DFT results

IrCoSi4 in R-3m (at a pressure of 2 GPa) was studied in PBEsol, where its density of electronic states g(E) within roughly 0.2 eV on either side of the Fermi level equals 0.329 states/eV per atom.
Ru4Ge3Pb in R3 was studied in PET-MAD-S 1.6+D3(BJ) (machine-learned potential) (remark: without LO-TO splitting), where its highest-frequency Γ mode without LO–TO splitting equals 278 cm-1.
Within PBEsol, TaSbO5 in P1 (P1 ordering, 67% unlike pairs) is found to have an energy relative to the Pm ordering of -15.11 meV atom⁻¹.
In2GaP3 in Imm2 was studied in PBEsol, where its harmonic mean of the directional hole effective masses equals 0.144 m₀.